molybdenite (MoS2) [P6_3/mmc, hexagonal], Vac_S–Vac_S complex, 2H polytype, at the measured lattice, charge 0, atom: Mo with 4 S at 2.39 Å and 2 Mo at 2.85 Å, 2.3 Å from the defect | PBEsol ΔSCF on r²SCAN geometries (remark: such values missed their lab check, which had only other elements; less sure, as charge may have moved towards the hole) | core-level Mo 3d binding-energy shift (relative to the perfect crystal): -0.16 eV